First-principles data

When tetragonal YSc2InN4 [I-4m2, no. 119] is calculated with LDA, the heat of formation is -1.7 eV per atom.

When monoclinic ScYGaN3 [C2/c, no. 15] is calculated with GGA-PBE, the harmonic average of the effective mass of holes over crystal directions is 0.290 m0, the polycrystalline shear modulus in the Voigt-Reuss-Hill approximation is 90.01 GPa and the VRH Young's modulus is 229.1 GPa.

When TaVWN3 [Amm2] is calculated with r²SCAN, the atomic volume is 10 Å^3/atom.

When trigonal GeTa2C2Sn [P3m1, no. 156] is calculated with r²SCAN, the near-Fermi-level density of states (DOS, window half-width ≈ 0.2 eV) is 0.474 states/eV per atom.